Formula & Case & Functional & Remark & Result \\
\hline
amorphous Ta2O5 with 4.7 OH per nm² after the reaction O-H* + MoCp2H2 → O-MoH(C5H5)2* + H2 & H2 adsorbed, cell footprint 1.27 nm² & r²SCAN+rVV10 & one patch of a glass that a learned potential made; the precursor's own reaction is doubtful; the slab has a lower form & adsorption-induced change in cell dipole moment, positive with the positive end outward -0.15 e Å; zero-point energy correction to the adsorption energy 0.06 eV; entropy of adsorption in the harmonic approximation at 250 °C and 1 bar -74 J/(mol K) \\
Mo(110), with half a layer of O in threefold hollows (2×1) & reaction HfCp(NMe2)3 → C11H22HfN3* + H* (by C-H scission, on the surface's metal atoms; HfCp(NMe2)3 = (cyclopentadienyl)tris(dimethylamido)hafnium), 1.12 nm² cell & rev-vdW-DF2//r²SCAN+rVV10 & r2SCAN+rVV10 missed its lab check on barriers; a lower path may exist; other bonds change too & transition-state energy relative to the separated reactants -0.81 eV \\
methylated amorphous SiO2 with 2.8 Si-CH3/nm² and 1.4 OH/nm² (model of SiOCH) & reaction O-[C3H9Si]* + Ir(MeCp)(chd) → O-Ir(chd)* + [C3H9Si]MeCp (Ir(MeCp)(chd) = (1,3-cyclohexadiene)(methylcyclopentadienyl)iridium) at a full inhibitor layer of (dimethylamino)trimethylsilane (bound by SiMe3(NMe2) + H* → SiC3H9* + C2H7N; 0.7 per nm²), cell footprint 1.45 nm² & r²SCAN+rVV10 & one patch of a glass that a learned potential made; the slab may have a lower form & length of the reacting Si–C bond in the transition-state structure 1.99 Å; length of the reacting Ir–O bond in the transition-state structure 2.96 Å; length of the reacting Si–O bond in the transition-state structure 2.30 Å; minimum reacting Ir-C separation at the transition state among 5 2.17 Å; maximum reacting Ir-C separation at the transition state among 5 2.55 Å \\
amorphous MoO3 with 4.1 × 10¹⁴ OH/cm² (model of Mo native oxide) & reaction Ru(tmm)(CO)3 → Ru(tmm)(CO)2* + CO (Ru(tmm)(CO)3 = tricarbonyl(trimethylenemethane)ruthenium) at a full inhibitor layer of acetic acid (bound by AcOH + OH* → C2H3O2* + H2O; 4.1 per nm²), less one molecule per cell,, cell footprint 1.46 nm² & optB88-vdW//r²SCAN+rVV10 & not checked against measurements; a structure isn't fully relaxed; from a constrained structure, not a true saddle; one patch of a glass that a learned potential made; the reference layer relaxed to a lower form & E_TS(inhibited) − E_TS(uninhibited), each at its best site 0.50 eV \\
bare W(110) & reaction [C8H17S]* + HfCl4 → Cl* + [C8H17S]HfCl3* at a full inhibitor layer of 1-octanethiol (bound by OctSH → C8H17S* + ½ H2; 6.1 per nm²), less one molecule per cell,, 1.48 nm² cell & r²SCAN+rVV10 & not checked against measurements; the top may be a constrained point on the way into the layer & transition-state energy relative to the separated reactants 1.11 eV \\
clean (0001) facet of Co & reaction Hf(NMe2)4 → Hf(NMe2)3* + NMe2* (Hf(NMe2)4 = tetrakis(dimethylamido)hafnium) at a full inhibitor layer of butanal (bound by butanal → C4H7O* + ½ H2; 6.1 per nm²), 1.47 nm² supercell, gas pressure 10 Pa & transition-state theory on r²SCAN+rVV10 & not checked against measurements; a structure isn't fully relaxed; from a constrained structure, not a true saddle; with estimated vibrations & base-10 logarithm of the Arrhenius A factor for reaction from the adsorbed precursor state in s⁻¹ at 250 °C 9.9; log10 of the first-order rate constant for reaction of the adsorbed species, in s⁻¹, at 250 °C -46.3 \\
clean (0001) facet of Ru & reaction SiH2(NEt2)2 → C8H21N2Si* + H* (by C-H scission; SiH2(NEt2)2 = bis(diethylamino)silane) at a full inhibitor layer of butanethiol (bound by BuSH → C4H9S* + ½ H2; 5.7 per nm²), cell footprint 1.57 nm² & rev-vdW-DF2//r²SCAN+rVV10 & not checked against measurements; a higher saddle may lie on the way; an unconfirmed saddle; the inhibitors move aside, over an unknown barrier & transition-state energy relative to the separated reactants 2.69 eV; activation barrier relative to the adsorbed state 3.22 eV; E_TS(inhibited) − E_TS(uninhibited), each at its best site 5.73 eV \\
hydroxylated monoclinic ZrO2(-111), with 4.5 bridging OH per nm², carrying the product of O-H* + Ru(PhEt)(Et-chd) → O-Ru(PhEt)(Et-chd·H)* & H2 adsorbed, 1.33 nm² supercell, gas pressure 10 Pa & transition-state theory on HSE06-D3(BJ)//r²SCAN+rVV10 & not checked against measurements & log10 θ_eq of the intact molecule at 250 °C, neglecting reactions -7.3 \\
amorphous Si3N4 with 4.3 NH2 and 4.3 NH per nm², carrying the product of N-H* + Ru(dmpd)2 → N-Ru(dmpd)* + Hdmpd & H2 adsorbed, cell footprint 1.16 nm² & rev-vdW-DF2//r²SCAN+rVV10 & not checked against measurements; one patch of a glass that a learned potential made; the precursor's own reaction is doubtful; the slab has a lower form & molecular ΔE_ads (negative for binding) -0.10 eV \\
clean TiN(100) & reaction Mo(CO)6 → Mo(CO)5* + CO* at a full inhibitor layer of benzenethiol (bound by PhSH → C6H5S* + ½ H2; 2.8 per nm²), less one molecule per cell,, cell footprint 1.78 nm² & r²SCAN+rVV10 & the inhibitors move aside, over an unknown barrier & length of the reacting Mo–C bond in the transition-state structure 2.22 Å; length of the reacting C–Ti bond in the transition-state structure 2.65 Å \\
clean (111) facet of Cu & dicarbonyl(cyclopentadienyl)cobalt adsorbed on a full inhibitor layer of acetylacetone (enol) (bound by Hacac → C5H7O2* + ½ H2; 2.7 per nm²), less one molecule per cell,, cell footprint 1.48 nm² & rev-vdW-DF2//r²SCAN+rVV10 & not checked against measurements; the inhibitors move aside, over an unknown barrier & molecular ΔE_ads (negative for binding) -0.87 eV \\
amorphous HfO2 film surface with an areal OH density of 6.7/nm² & inhibitor layer of CF3C2H4SH (bound by CF3C2H4SH + OH* → C3H4SF3* + H2O), cell footprint 1.19 nm² & HSE06-D3(BJ)//r²SCAN+rVV10 & r2SCAN+rVV10 missed its lab check on layers' densities and losses; one patch of a glass that a learned potential made & differential reaction energy per molecule between coverages of 0 and 0.8 nm⁻² -0.44 eV \\
Ge(100) (2×1) reconstructed surface with every dimer atom capped by one H & reaction Ge-H* + MoF6 → Ge-MoF5* + HF, cell footprint 1.28 nm² & optB88-vdW//r²SCAN+rVV10 & r2SCAN+rVV10 missed its lab check on barriers; the path was followed in a higher electronic state & transition-state energy relative to the separated reactants 0.70 eV \\
clean (111) facet of Rh & reaction C5H14NSi* → CH2* + C4H12NSi* at a full inhibitor layer of (dimethylamino)trimethylsilane (bound by SiMe3(NMe2) → SiC5H14N* + ½ H2; 2.0 per nm²), cell footprint 0.99 nm² & transition-state theory on optB88-vdW//r²SCAN+rVV10 & r2SCAN+rVV10 missed its lab check on layers' densities and losses; faster ways of decomposing weren't searched; its electronic state is in doubt; r2SCAN+rVV10's magnetism here may be an artefact; the product can fall back, so it assumes a further step that takes 1 s; the products may lie far above their lowest places; with estimated vibrations & lg(r_net / s⁻¹) per site, competing pathways excluded, T = 150 °C 3.2; lg(r_net / s⁻¹) per site, competing pathways excluded, T = 250 °C 2.5; lg(r_net / s⁻¹) per site, competing pathways excluded, T = 350 °C 2.0; lg(r_net / s⁻¹) per site, competing pathways excluded, T = 450 °C 1.6 \\
clean c-TaN(100), distorted & tetrakis(dimethylamido)hafnium adsorbed on a full inhibitor layer of 3-hexyne (bound by hexyne → C6H9* + ½ H2; 3.2 per nm²), less one molecule per cell,, cell footprint 1.54 nm² & r²SCAN+rVV10 & not checked against measurements; its electronic state is in doubt; the ideal slab's distortion is peculiar to this cell & molecular ΔE_ads (negative for binding) -1.11 eV \\
disordered RuO2 layer on Ru(0001), with 3.8 OH per nm² (a model of ruthenium's native oxide) & reaction MoCl5 → MoCl4* + Cl* at a full inhibitor layer of 3-hexyne (bound by hexyne → C6H10*; 0.6 per nm²), cell footprint 1.57 nm² & rev-vdW-DF2//r²SCAN+rVV10 & not checked against measurements; its electronic state is in doubt; one patch of a glass that a learned potential made & ΔE_r for forming the adsorbed products from the non-interacting reactants -1.63 eV \\
bare NiAl(110) & reaction MoOCl4 → MoCl4* + O*, 0.92 nm² cell & optB88-vdW//r²SCAN+rVV10 & r2SCAN+rVV10 missed its lab check on barriers; a higher saddle may lie on the way & activation barrier relative to the adsorbed state 0.43 eV; transition-state energy relative to the separated reactants -2.51 eV \\